According to HSE06 on r2SCAN geometries, a Ga atom (bonded to 5 O; 3.64 Å from the defect) at an O vacancy (charge +2; the missing O was bonded to 2 In, 1 Ga and 1 Zn; nearest metals In at 2.3 Å, Zn at 2.4 Å, In at 2.4 Å, Ga at 2.7 Å and Zn at 3.2 Å) in amorphous InGaZnO4 (cooled at 3 K/ps) (remark: such values missed their lab check; a learned potential made the glass; the sign means little, as η is near 1) has a quadrupole coupling C_Q of ⁷¹Ga of -11.4 MHz.